Calculated properties

A pair made of N at the O position and Ti at the In position in bixbyite indium oxide (Ia-3, no. 206) (charge +1, spin 1/2, on the In site with 6 O at a mean 2.19 Å, about C1 symmetry, nucleus: In with 5 O at 2.14 to 2.22 Å and 1 N at 2.21 Å, 2.21 Å from the atom with the most spin) was studied in DD-PBE0 on HSE06 geometries (remark: this charge is never the stable one; the isotropic part lacks core polarization), where its indium-115 isotropic HFC constant equals -149 MHz and its ¹¹⁵In anisotropic HF coupling A_aniso (A∥ = A_iso + 2A_aniso) equals -1.41 MHz.
W on In's site next to a vacancy of In in InGaZnO4 (P2/m) (Ga and Zn ordered in rows, charge +1, spin 1/2, on the In site with 6 O at a mean 2.19 Å and the In site with 6 O at a mean 2.19 Å, about C1 symmetry, nucleus: In with 6 O at 2.07 to 2.47 Å, 4.05 Å from the atom with the most spin) was studied in DD-PBE0 on HSE06 geometries (remark: the isotropic part lacks core polarization), where its indium-115 isotropic HFC constant equals -3.92 MHz and its ¹¹⁵In anisotropic HF coupling A_aniso (A∥ = A_iso + 2A_aniso) equals 0.22 MHz.
A pair made of a P-on-In antisite and Si at the In position in indium phosphide (charge +2, spin 1/2, about Cs symmetry, nucleus: In with 4 P at 2.54 to 2.63 Å, 6.7 Å from the atom with the most spin) was studied in DD-PBE0 on HSE06 geometries (remark: the isotropic part lacks core polarization), where its indium-115 isotropic HFC constant equals 127 MHz and its ¹¹⁵In anisotropic HF coupling A_aniso (A∥ = A_iso + 2A_aniso) equals 12.2 MHz.